Formula & Space group & System & Theory & Mean outward shift of the defect site's first shell of neighbours [Å] & Largest shift of a host atom [Å] \\
\hline
hexagonal Ba₂H₃NO₆ & P6̄2m & neutral V_O center (3-fold site), simulation box of 24 atoms & DFT (PBEsol) & -0.068 & 0.191 \\
MgZn2Te3 & P3m1 & neutral Zn vacancy (site 4 of 4), 36-atom cell & r2SCAN meta-GGA & -0.062 & 0.099 \\